Simulation summary

Compound & Symmetry & Case & Theory & Remark & Result \\
\hline
Co3Ni2Cu5 & P3m1 & Fe substituting for Cu (site 1 of 5), 20% Fe & DFT (r2SCAN) & - & lattice constant a 2.493 Å; lattice constant c 20.67 Å; mean distance from the doped site to its 12 nearest neighbours 2.537 Å; change in volume per atom 0.675 % \\
vanadium manganese silicide V3Mn4Si & R-3m & Pb_Si center, on 1 of 4 sublattice sites & DFT (r2SCAN) & doubtful & density of states within about 0.4 eV of the Fermi level 0.548 states/eV per atom; spin polarisation near the Fermi level 20.63 %; net spin moment of the cell 17.96 μB; largest spin moment on one atom 2.700 μB \\
Ti3Al & Pm-3n & Cd substituting for Al, 1 in 8 & DFT (PBEsol) & - & substitution energy 0.7 eV \\
Mg-Y-Al compound MgYAl4 & P-3m1 & (10-10)-oriented surface, 14.3 Å thin film & r2SCAN+rVV10+SOC & - & density of states within about 0.2 eV of the Fermi level 0.491 states/eV per atom \\
Ti-Ta-Ru compound Ti4TaRu & C2/m & (010)-oriented surface, 11.1 Å thin film & optB88-vdW & - & work function 4.0 eV \\
Ta2NbSi3C6 & P3m1 & - & DFT (r2SCAN) & - & lattice constant a 3.210 Å; lattice constant c 16.41 Å \\
titanium vanadium oxide TiVO4 & P21/m & (010)-oriented surface, 7.3 Å thin film & HISS & - & ionization energy 7.6 eV \\
Ca-Mg-Au compound CaMgAu2 & P4/mmm & neutral Va_Mg center, 32-atom supercell, referenced to the pure elements & PET-MAD-S 1.6 (machine-learned potential) & - & formation energy 1.6 eV \\
RbK2TiCl6 & R-3 & - & PET-OMat-S (machine-learned potential) & - & shear modulus (Hill average) 6.08 GPa; Young's modulus (Hill average) 16.16 GPa; elastic constant C11 25.58 GPa; elastic constant C12 13.28 GPa; elastic constant C13 9.61 GPa; elastic constant C33 25.20 GPa \\
MnSeF & P3m1 & - & hybrid DFT (HSE06) & - & calculated band gap 0.0 eV \\
Ti-Fe-Ru-Al compound Ti2FeRuAl4 & P-4m2 & - & AM05 & - & energy of mixing from TiRuAl2 and TiFeAl2 in the F-43m structure 2.559 meV/atom \\
Cd4HgS3Se2 (010) & R3m & 4.2 Å thin film & DFT (PBEsol) & - & calculated band gap 1.8 eV \\